Calculated properties

formula & case & theory & remark & harmonic frequency ω [cm^-1] \\
\hline
SiO2 (amorphous, surface OH: 4.1 nm⁻²) & band of the Hf-O stretch of OH bonded to Hf (the higher in wavenumber of 2 such; one mode per cell) at the reacting site after the step O-H* + O-Hf(OH)3* → (O)2Hf(OH)2* + H2O (earlier: HfCl4 binds at O-H and loses Cl as HCl, then H2O replaces the grafted group's Cl with OH, releasing HCl (three times)), A_cell = 1.5 nm² & DFT-PBEsol & such values missed their lab check in r2SCAN+rVV10; one small patch, and a learned potential made the glass; the product may have lower forms & 716 \\